formula  space group  functional  remark  energy of mixing from PbSnCdSe3 and PbSnMgSe3 in the Imm2 structure [meV/atom]
Pb2Sn2MgCdSe6  C2, #5  HSEsol  doubtful: it includes the strain energy of another functional's geometry  -1.803